First-principles data

1. bare W(110), reaction TaCl5 → TaCl4* + Cl* at a full inhibitor layer of aniline (bound by aniline → C6H6N* + ½ H2; 2.7 per nm²), 1.48 nm² cell, gas at 10 Pa: transition-state theory on optB88-vdW//r2SCAN+rVV10 (remark: not checked against measurements; an unconfirmed saddle; the product can fall back, so it assumes a further step that takes 1 s; with estimated vibrations) log10(net TOF / s⁻¹) at 250 °C, without competing reactions -3.2, log10(net TOF / s⁻¹) at 400 °C, without competing reactions -5.6, log10(net TOF / s⁻¹) at 550 °C, without competing reactions -7.1
2. OH-terminated amorphous HfO$_2$ (6.7 OH nm⁻²), reaction O-H* + Hf(NMe2)4 → O-Hf(NMe2)3* + HNMe2 (Hf(NMe2)4 = tetrakis(dimethylamido)hafnium) at a full inhibitor layer of (dimethylamino)dimethyl(3,3,3-trifluoropropyl)silane (bound by SiMe2(C2H4CF3)(NMe2) + H* → SiC5H10F3* + C2H7N; 1.7 per nm²), less one molecule per cell,, 1.19 nm² cell, gas at 10 Pa: transition-state theory on rev-vdW-DF2//r2SCAN+rVV10 (remark: not checked against measurements; from a constrained structure, not a true saddle; one patch of a glass that a learned potential made; the true top may be higher; with estimated vibrations) log10(net TOF / s⁻¹) at 150 °C, without competing reactions 0.9, log10(net TOF / s⁻¹) at 250 °C, without competing reactions -0.7, log10(net TOF / s⁻¹) at 350 °C, without competing reactions -1.8
3. SiOCH, modeled as methylated amorphous SiO$_2$ with 2.8 Si-CH$_3$ and 1.4 OH per nm², reaction [C2H3O2]* + CoCp(CO)2 → [C2H3O2]Co(C5H5)(CO)* + CO (CoCp(CO)2 = dicarbonyl(cyclopentadienyl)cobalt) at a full inhibitor layer of acetic acid (bound by AcOH + OH* → C2H3O2* + H2O; 0.7 per nm²), 1.45 nm² cell, gas at 10 Pa: transition-state theory on rev-vdW-DF2//r2SCAN+rVV10 (remark: not checked against measurements; one patch of a glass that a learned potential made; the slab may have a lower form; with estimated vibrations) log10(net TOF / s⁻¹) at 150 °C, without competing reactions -20.5, log10(net TOF / s⁻¹) at 250 °C, without competing reactions -16.8, log10(net TOF / s⁻¹) at 350 °C, without competing reactions -14.2
4. bare Ru(0001) surface, reaction [C6H5N]H* + Ru(acac)3 → [C6H5N]Ru(acac)2* + Hacac (Ru(acac)3 = tris(acetylacetonato)ruthenium) at a full inhibitor layer of aniline (bound by aniline → C6H6N* + ½ H2; 1.9 per nm²), 1.57 nm² cell, gas at 10 Pa: transition-state theory on r2SCAN+rVV10 (remark: not checked against measurements; the top may be a constrained point on the way into the layer; with estimated vibrations) log10(net TOF / s⁻¹) at 150 °C, without competing reactions -0.8, log10(net TOF / s⁻¹) at 250 °C, without competing reactions -2.0, log10(net TOF / s⁻¹) at 350 °C, without competing reactions -2.8
5. bare Cu(111) surface, reaction HfCp(OMe)3 → Hf(C5H5)(OMe)2* + OMe* (HfCp(OMe)3 = (cyclopentadienyl)trimethoxohafnium) at a full inhibitor layer of aniline (bound by aniline → C6H6N* + ½ H2; 5.4 per nm²), 1.48 nm² cell, gas at 10 Pa: transition-state theory on r2SCAN+rVV10 (remark: not checked against measurements; a structure isn't fully relaxed; a surface atom is drawn up, over an unknown barrier; from a constrained structure, not a true saddle; the final products' energy is unknown; with estimated vibrations) log10(net TOF / s⁻¹) at 150 °C, without competing reactions -37.7, log10(net TOF / s⁻¹) at 250 °C, without competing reactions -31.2, log10(net TOF / s⁻¹) at 350 °C, without competing reactions -26.8
6. clean TiN(100), reaction [C4H9S]* + MoO2Cl2 → Cl* + [C4H9S]MoO2Cl at a full inhibitor layer of butanethiol (bound by BuSH → C4H9S* + ½ H2; 5.6 per nm²), 1.78 nm² cell, gas at 10 Pa: transition-state theory on optB88-vdW//r2SCAN+rVV10 (remark: not checked against measurements; from a constrained structure, not a true saddle; other bonds change too; the reference layer relaxed to a lower form; the top may be a constrained point on the way into the layer; with estimated vibrations) log10(net TOF / s⁻¹) at 250 °C, without competing reactions -11.8, log10(net TOF / s⁻¹) at 400 °C, without competing reactions -9.3, log10(net TOF / s⁻¹) at 550 °C, without competing reactions -7.6